Computed values

Formula; Space group; Case; Theory; Result
Ti2Pt3Cu3; R32; Zn substituting for Pt, 1/12 substitution; r2SCAN+SOC; density of states within about 0.4 eV of the Fermi level 0.324 states/eV per atom
Y2Au3Ga4Al; C222; Zn substituting for Ga (site 3 of 3), 1 in 12; vdW-DF-C09; density of states within about 0.4 eV of the Fermi level 0.387 states/eV per atom
Ti3Ta2NbRu6; P4mm; W substituting for Ta (site 2 of 2), 1/4 substitution; LDA; density of states within about 0.4 eV of the Fermi level 0.853 states/eV per atom
Sr3PdGa3; P-1; neutral H interstitial, supercell size: 28 atoms; r2SCAN+SOC; density of states within about 0.4 eV of the Fermi level 0.640 states/eV per atom
ZrFe4Au; F-43m; -; OFR2; "density of states within about 0.4 eV of the Fermi level 0.804 states/eV per atom; spin polarisation near the Fermi level -44.04 %; largest spin moment on one atom 2.354 μB"
Pd4Ag5; C2/m; -; r2SCAN; density of states within about 0.4 eV of the Fermi level 0.386 states/eV per atom
W3MoGe2Si6; C2/m; neutral W on the Ge site, supercell size: 36 atoms; HSEsol; density of states within about 0.4 eV of the Fermi level 0.199 states/eV per atom
MoP2; Cmc21; Au substituting for Mo, 1 in 12; r2SCAN+SOC; density of states within about 0.4 eV of the Fermi level 0.209 states/eV per atom
TiNi2Si2; I4/mmm; neutral Ni-site vacancy, supercell size: 25 atoms; PBEsol; density of states within about 0.4 eV of the Fermi level 0.630 states/eV per atom
TaNb2W8; C2/m; -; PBEsol; density of states within about 0.4 eV of the Fermi level 0.433 states/eV per atom
SnWSe4; P2/m; -; r2SCAN+rVV10; density of states within about 0.4 eV of the Fermi level 0.423 states/eV per atom
Zr2RuGa3; P63/mmc; neutral Ru-site vacancy, supercell size: 36 atoms; PBEsol; density of states within about 0.4 eV of the Fermi level 0.766 states/eV per atom
Zr3Ta2Ge3; P63/mcm; -; r2SCAN+rVV10; density of states within about 0.4 eV of the Fermi level 0.541 states/eV per atom
CaRuBN; P4/nmm; -; SCAN+rVV10; density of states within about 0.4 eV of the Fermi level 0.470 states/eV per atom
PtZn3; Pmmn; Au substituting for Pt, 1/8 substitution; HSE06; density of states within about 0.4 eV of the Fermi level 0.230 states/eV per atom
FeIr3; Pm-3m; Ni substituting for Fe, 1/8 substitution; r2SCAN+rVV10; "density of states within about 0.4 eV of the Fermi level 0.945 states/eV per atom; spin polarisation near the Fermi level 15.30 %; net spin moment of the cell 27.61 μB; largest spin moment on one atom 3.279 μB"